crystal, case, functional, remark, ω_harm (intensity-weighted mean) [cm^-1], harmonic wavenumber with deuterium substituted for hydrogen [cm^-1]
Q³ α-cristobalite SiO2(101) surface (4.9 SiOH nm⁻²), "band of the bend of CH bonded to two C and Ru (the 5th highest in wavenumber of 6 such; 2 modes per cell) at the reacting site after the step O-H* + RuCpEt(CO)2 → O-Ru(C5H5)(CO)2* + C2H6, cell covering 1.6 square nanometres", r2SCAN+rVV10, such values missed their lab check in r2SCAN+rVV10; the product may have lower forms, 950, 771